crystal, system, method, remark, ¹⁷O quadrupolar coupling constant C_Q [MHz]
a-In-Zn-O (cation ratio In:Zn = 1:5), "O atom (bonded to 4 Zn; 3.08 Å from the defect) at an O vacancy (charge +2; the missing O was bonded to 4 Zn; nearest metals Zn at 1.7 Å, Zn at 2.1 Å, Zn at 2.9 Å, Zn at 2.9 Å and Zn at 3.0 Å)", LAK on r2SCAN geometries, such values missed their lab check; a learned potential made the glass, 2.83
a-InGaZnO4, "O atom (bonded to 2 Ga and 1 Zn; 3.66 Å from the defect) at an O vacancy holding one H (charge -1; as H on metal; the missing O was bonded to 1 In and 2 Zn; nearest metals Zn at 1.9 Å, In at 2.2 Å, Zn at 2.4 Å, Ga at 3.0 Å and Zn at 3.5 Å)", HSE06 on r2SCAN geometries, "such values missed their lab check; a learned potential made the glass; metals trap two of the electrons, and in HSE06 such forms are almost never as stable as charge +1", 6.28